[PBEsol on r2SCAN geometries] an extra Hf atom in amorphous Cu50Ta50, relaxed from the largest voids, mean over sites (remark: the same calculation in r2SCAN missed its lab check; a learned potential made the glass; some hops end in hardly any well; single hops understate the barrier to diffusion): barrier of the easiest single hop = 1.44 eV
[PBEsol on r2SCAN geometries] an extra La atom in amorphous W50Si20N30, relaxed from the largest voids, mean over sites (remark: the same calculation in r2SCAN missed its lab check; a learned potential made the glass; other atoms move most in some hops; some hops end in hardly any well; single hops understate the barrier to diffusion): barrier of the easiest single hop = 3.11 eV, solution energy at the easiest hop's saddle (against bulk La) = 1.26 eV